First-principles data

Calculations on CaGa2Pt2 (space group I4/mmm, No. 139) with DFT (r2SCAN) yield a V/N of 18.4 Å^3/atom. With r2SCAN+rVV10, we obtain for Ag3ScSb2S6 (space group R3) a theoretical bandgap of 1.38 eV. When MgTe (phase not stated) is measured, the band gap is 3.5 eV (approximate value). With DD-r2SCANH with spin-orbit coupling, we obtain for rock salt magnesium telluride a theoretical bandgap of 1.27 eV. Calculations on B2O6Te (space group P2_1/c, No. 14) with hybrid DFT (HSE06) yield a theoretical bandgap of 5.45 eV.